Computed values

r²SCAN+rVV10 predicts that a loss peak (mostly the O-H stretch of OH bonded to Si) in the infrared difference spectrum (after less before, reacting groups only, field normal to the surface, 20 cm-1 line width) of the step O-H* + SiMe3(NMe2) → O-SiMe3* + HNMe2 on trimethylsilylated α-cristobalite SiO2(101) (2.4 OSiMe3/nm², 2.4 OH/nm²) (cell area 1.6 nm²) (remark: such values missed their lab check in r2SCAN+rVV10; one of several forms of this termination; the product may have lower forms) has a harmonic frequency of 3801 cm⁻¹.